First-principles data

Compound  Space group  System  Theory  Largest lasting moment of a d shell in the paramagnet [μB]  Largest instantaneous moment of a d shell [μB]  Mass enhancement of the quasiparticles
Hf₂NiP  P2₁/m  -  PBEsol+DMFT  0.041  1.050  1.069
Ti₄SiC₂S  P6̄m2  -  PBEsol+DMFT  0.080  1.561  1.103
PtV2S6  C2/m  sheet, 1 layer  PBEsol+DMFT  0.000  1.749  1.051
CrRh₂(101̄0) surface  P6₃/mmc  thickness t = 4.6 Å  PBEsol+DMFT  1.584  2.621  1.905